DFT results

With PBE, we obtain for In4TeSe2S (Cm) a CBM effective mass of 0.11 m_e.
With LDA, we obtain for an indium atom occupying a cadmium lattice site (next to 1 S and 3 Se) in HgCd2S2Se (P3m1) (sublattice concentration 1/8) (remark: doubtful: it includes the strain energy of another functional's geometry) a substitutional energy of 0.4 eV.
Calculations on Cr (Im-3m) with optB88-vdW yield a density of electronic states g(E) within roughly 0.2 eV on either side of the Fermi level of 0.709 states/eV per atom and a mean carrier speed at the Fermi energy of 5.426 10⁵ m/s.
With PET-OMAD-S+D3(BJ) (machine-learned potential), we obtain for MoSeTe (Cm) (remark: without LO-TO splitting) an ω_max(Γ) of 326 cm⁻¹.
Calculations on ordered LuSe0.5S0.5 (P4/mmm) with WC yield a density of electronic states g(E) within roughly 0.4 eV on either side of the Fermi level of 0.429 states/eV per atom.
Calculations on a neutral Be vacancy (site 1 of 3) in Be3Cu (C2/m) (24-atom cell, Cu-rich) with PBE (remark: doubtful: it includes the strain energy of another functional's geometry) yield a formation enthalpy of 0.7 eV.
With r2SCAN+D4, we obtain for a sheet of BiSbTe3 (R3m) (1 layer) (remark: doubtful: it includes the strain energy of another functional's geometry) a ΔH_f of -0.1 eV per atom.
Calculations on ordered CdS0.8Se0.2 (11-20) (R3m) (4.2 Å thick film) with PET-OMAD-S+D3(BJ) (machine-learned potential) yield a surface energy of 0.6 J/m².
Calculations on ZrWN2 (P-6) with PBEsol yield a ΔH_f of -1.1 eV per atom.
Calculations on the (11-20) facet of ReRu intermetallic (R-3m) (5.4 Å thick film) with LDA (VWN) (remark: doubtful: it includes the strain energy of another functional's geometry) yield a surface energy of 3.4 J/m².
Calculations on the (100) facet of MnFe6 intermetallic (C2/m) (8.7 Å thick film) with r2SCAN yield a net spin moment of 2.4 μ_B/atom.
Calculations on the (11-20) facet of copper indium aluminum oxide Cu2InAlO4 (R-3m) (7.7 Å thick film) with PBE yield a valence band maximum below the vacuum level of 4.4 eV.
With rVV10, we obtain for a neutral germanium vacancy (site 1 of 2) in SnPbGe2Se4 (Pm) (relative to the pure elements, supercell of 32 atoms) a formation enthalpy of 1.5 eV.
Calculations on a neutral aluminum vacancy in lanthanum iron aluminum oxide La2FeAlO6 (R-3) (40-atom host supercell) with LDA yield a total magnetic moment per cell of 17 μB and a largest atomic spin magnetic moment of 4.100 μB.
With LDA, we obtain for the yttrium indium nitride Y3In2N5 (Immm) (remark: doubtful: it includes the strain energy of another functional's geometry) a ΔH_f of -1.3 eV per atom.
Calculations on a neutral molybdenum vacancy in vanadium molybdenum nitride VMoN2 (P6_3/mmc) (32-atom host supercell) with LDA yield a density of electronic states g(E) within roughly 0.4 eV on either side of the Fermi level of 0.489 states/eV per atom.